Calculated properties

[LAK] SrMgTi2SnO8 (Cm) (remark: doubtful: it includes the strain energy of another functional's geometry): energy of formation = -2.95 eV/atom
[r2SCAN] rhombohedral LuAlB2O6 (R-3): energy of formation = -3.19 eV/atom
[WC] tetragonal AlBN2 (P-4m2), at 2.5 GPa: theoretical band gap = 2.98 eV
[r2SCAN] tetragonal Mg5CdZn4Sn2 (I4/mmm), biaxially strained by +1.6% in the (001) plane (remark: without LO-TO splitting): top optical phonon = 237 cm-1
[r2SCAN] tetragonal Mg4SSe2Te (P-4m2), [110] axis strained uniaxially by +1.6%: energy relative to the unstrained cell = 0.677 meV/atom, uniaxial stress, positive in tension = 0.516 GPa
[PET-OMAD-S (machine-learned potential)] Ru3CuAl4 (P4/mmm): elastic constant C44 = 114.7 GPa, Poisson's ratio (Hill average) = 0.280, longitudinal speed of sound in a polycrystal = 6.350 km/s, transverse speed of sound in a polycrystal = 3.509 km/s, elastic Debye temperature = 494.4 K
[r2SCAN] Ba3CaTe4 (Cmmm), -1% biaxial strain in the (001) plane: longest distance from Ca to its first shell of neighbours = 3.341 Å, strain normal to the (001) plane = 0.744 %
[WC] orthorhombic TiAuInGa (Pmmm) (remark: doubtful: it includes the strain energy of another functional's geometry): energy of mixing from TiAuIn2 and TiAuGa2 in the P4/mmm structure = 27.45 meV/atom
[r2SCAN] cubic RbKCl2 (Fm-3m): hole mass (harmonic mean over directions) = 1.473 m_e
[PBEsol] RbLiWO4 (I-4), -3.6% uniaxial strain along [001]: theoretical smallest direct gap = 5.082 eV
[HSE06] orthorhombic MnCd3O4 (Pmmm) (remark: not the ground state): largest spin moment on one atom = 4.499 μB
[MACE-MPA-0+D3(BJ) (machine-learned potential)] tetragonal AgBGeO4 (I-4): lowest optical phonon at the zone centre (negative if imaginary) = 85.00 cm⁻¹